Computed values

* trigonal sulfur (P3₂21): r2SCAN+rVV10 and r2SCAN (remark: signs depend on the cell's orientation) piezoelectric strain tensor component d11 -0.1 pC/N, piezoelectric strain tensor component d14 1.2 pC/N
* trigonal Cu₂SrGeS₄ (P3₂21): r2SCAN (remark: signs depend on the cell's orientation) piezoelectric strain tensor component d11 1.2 pC/N, piezoelectric strain tensor component d14 1.1 pC/N
* tetragonal RuSnCrO₆ (P4₂nm): PBEsol+U (remark: signs depend on the cell's orientation) piezoelectric strain tensor component d15 2.2 pC/N, piezoelectric strain tensor component d31 0.9 pC/N, piezoelectric strain tensor component d33 -0.5 pC/N
* tetragonal Pd₄TiZr₂Sb₄ (I-42m): r2SCAN (remark: signs depend on the cell's orientation) piezoelectric strain tensor component d14 -0.2 pC/N, piezoelectric strain tensor component d36 0.3 pC/N
* monoclinic indium metaphosphate (Cc): r2SCAN (remark: signs depend on the cell's orientation) piezoelectric strain tensor component d31 1.1 pC/N, piezoelectric strain tensor component d32 -2.2 pC/N, piezoelectric strain tensor component d33 3.5 pC/N, piezoelectric strain tensor component d35 4.7 pC/N
* tetragonal InMn₂AgTe₄ (I-42m): r2SCAN+rVV10 and PBEsol+U (remark: signs depend on the cell's orientation) piezoelectric strain tensor component d14 2.9 pC/N, piezoelectric strain tensor component d36 3.8 pC/N
* Mg5Te4S (P3m1): r2SCAN+rVV10 and r2SCAN (remark: signs depend on the cell's orientation) piezoelectric strain tensor component d15 10.5 pC/N, piezoelectric strain tensor component d22 -2.9 pC/N, piezoelectric strain tensor component d31 4.7 pC/N, piezoelectric strain tensor component d33 -10.3 pC/N
* tetragonal Cd₅OS₄ (I-4m2): r2SCAN (remark: signs depend on the cell's orientation) piezoelectric strain tensor component d15 -19.0 pC/N, piezoelectric strain tensor component d31 -8.1 pC/N
* hexagonal FeNd₄OS₆ (P6₃mc): r2SCAN and HSE06 (remark: signs depend on the cell's orientation) piezoelectric strain tensor component d15 -21.8 pC/N, piezoelectric strain tensor component d31 0.1 pC/N, piezoelectric strain tensor component d33 -3.1 pC/N
* orthorhombic Ag₂SrGeS₄ (I222): r2SCAN (remark: signs depend on the cell's orientation) piezoelectric strain tensor component d14 -8.9 pC/N, piezoelectric strain tensor component d25 -1.1 pC/N, piezoelectric strain tensor component d36 -5.1 pC/N
* hexagonal gadolinium indate (P6₃cm): PBEsol (remark: signs depend on the cell's orientation) piezoelectric strain tensor component d15 0.3 pC/N, piezoelectric strain tensor component d31 -0.4 pC/N, piezoelectric strain tensor component d33 0.5 pC/N
* tetragonal La₂SrSe₄ (I-42d): r2SCAN+rVV10 and r2SCAN (remark: signs depend on the cell's orientation) piezoelectric strain tensor component d14 -9.7 pC/N, piezoelectric strain tensor component d36 -8.5 pC/N
* cubic VAg₃Se₄ (P-43m): r2SCAN+rVV10 and r2SCAN (remark: signs depend on the cell's orientation) piezoelectric strain tensor component d14 -25.1 pC/N
* monoclinic Al₂MgTe₂Se₂ (C2): r2SCAN+rVV10 and r2SCAN (remark: signs depend on the cell's orientation) piezoelectric strain tensor component d14 0.2 pC/N, piezoelectric strain tensor component d16 4.7 pC/N, piezoelectric strain tensor component d21 4.4 pC/N, piezoelectric strain tensor component d22 -2.1 pC/N, piezoelectric strain tensor component d23 -2.5 pC/N, piezoelectric strain tensor component d25 2.8 pC/N
* monoclinic Bi₇O₅F₁₁ (C2): r2SCAN (remark: signs depend on the cell's orientation) piezoelectric strain tensor component d14 -8.7 pC/N, piezoelectric strain tensor component d16 -2.2 pC/N, piezoelectric strain tensor component d21 -0.1 pC/N, piezoelectric strain tensor component d22 -0.8 pC/N, piezoelectric strain tensor component d23 -0.5 pC/N, piezoelectric strain tensor component d25 -3.0 pC/N
* orthorhombic Au₂O₇Se₂ (Pba2): r2SCAN+rVV10 and r2SCAN (remark: signs depend on the cell's orientation) piezoelectric strain tensor component d15 -18.0 pC/N, piezoelectric strain tensor component d24 -18.2 pC/N, piezoelectric strain tensor component d31 0.4 pC/N, piezoelectric strain tensor component d32 2.6 pC/N, piezoelectric strain tensor component d33 -11.2 pC/N
* ZnBeS2 (Cm): r2SCAN (remark: signs depend on the cell's orientation) piezoelectric strain tensor component d11 0.1 pC/N, piezoelectric strain tensor component d12 0.1 pC/N, piezoelectric strain tensor component d13 0.0 pC/N, piezoelectric strain tensor component d15 0.0 pC/N, piezoelectric strain tensor component d24 0.6 pC/N, piezoelectric strain tensor component d26 0.8 pC/N
* tetragonal Bi₂SrO₄ (I4₁): r2SCAN (remark: signs depend on the cell's orientation) piezoelectric strain tensor component d14 42.1 pC/N, piezoelectric strain tensor component d15 3.6 pC/N, piezoelectric strain tensor component d31 3.7 pC/N, piezoelectric strain tensor component d33 -11.7 pC/N
* orthorhombic PbSrGeO₄ (P2₁2₁2₁): r2SCAN (remark: signs depend on the cell's orientation) piezoelectric strain tensor component d14 6.3 pC/N, piezoelectric strain tensor component d25 2.4 pC/N, piezoelectric strain tensor component d36 12.3 pC/N
* RbZnBe3F9 (P-6c2): r2SCAN (remark: signs depend on the cell's orientation) piezoelectric strain tensor component d22 1.5 pC/N
* Zn4B6O12Se (I-43m): r2SCAN (remark: signs depend on the cell's orientation) piezoelectric strain tensor component d14 -0.4 pC/N
* rhombohedral In₂ScBiO₆ (R3): r2SCAN (remark: signs depend on the cell's orientation) piezoelectric strain tensor component d11 -2.0 pC/N, piezoelectric strain tensor component d14 -4.6 pC/N, piezoelectric strain tensor component d15 4.3 pC/N, piezoelectric strain tensor component d22 -0.9 pC/N, piezoelectric strain tensor component d31 -4.2 pC/N, piezoelectric strain tensor component d33 6.4 pC/N
* triclinic AlInCu₂SeS₃ (P1): r2SCAN (remark: signs depend on the cell's orientation) piezoelectric strain tensor component d31 0.3 pC/N, piezoelectric strain tensor component d32 -0.2 pC/N, piezoelectric strain tensor component d33 0.0 pC/N, piezoelectric strain tensor component d34 -0.1 pC/N, piezoelectric strain tensor component d35 -0.2 pC/N, piezoelectric strain tensor component d36 5.2 pC/N
* BeSO4 (I-4): r2SCAN (remark: signs depend on the cell's orientation) piezoelectric strain tensor component d14 0.7 pC/N, piezoelectric strain tensor component d15 -0.1 pC/N, piezoelectric strain tensor component d31 -0.6 pC/N, piezoelectric strain tensor component d36 5.8 pC/N